formula; symmetry; system; functional; remark; result
C8H32B6CrO2; P21/c; -; r2SCAN+rVV10; "not the ground state; doubtful: the run may have ended in a false, metastable or unconverged electronic or spin state"; maximum site-projected spin moment 1.622 μB
BaMnWO6; P312, no. 149; -; DSH; -; maximum site-projected spin moment 3.310 μB
C12H11Cl3CoN6; P-1, no. 2; 3 GPa; rVV10; -; maximum site-projected spin moment 2.319 μB
Sr2LuFeO6; Fm-3m, no. 225; (001) biaxial strain, ε = +1%; r2SCAN; not the ground state; "maximum site-projected spin moment 2.581 μB; E_strain 2.375 meV/atom; ⟨σ∥⟩ (tension positive) 3.298 GPa"
Co2PtNi; Amm2, no. 38; (100) biaxial strain, ε = -1.5%; PBEsol; -; maximum site-projected spin moment 1.855 μB
Ni2VPO7; Cm, no. 8; parallel magnetic moments; r2SCAN; -; maximum site-projected spin moment 1.620 μB
Mn4TaNbO9; P3c1, no. 158; in the unit cell of Mg4TaNbO9; r2SCAN; -; maximum site-projected spin moment 4.468 μB
beta-copper diarsenate; -; -1.6% uniaxial deformation along [001]; r2SCAN; -; "maximum site-projected spin moment 0.707 μB; E_strain 0.885 meV/atom; stress along the uniaxial loading direction (positive for tension) -1.264 GPa"
Cu2UF6; P321, no. 150; -; r2SCAN; -; maximum site-projected spin moment 1.842 μB
Nb2VS4Te2; P3m1, no. 156; -; HSE06+D3(BJ); -; maximum site-projected spin moment 1.469 μB
Sr3NiO4; Pm-3m, no. 221; in the unit cell of Sr3PbO4; PBEsol; -; maximum site-projected spin moment 1.509 μB
RuAgF6; P-31c, no. 163; -; LDA; -; maximum site-projected spin moment 2.020 μB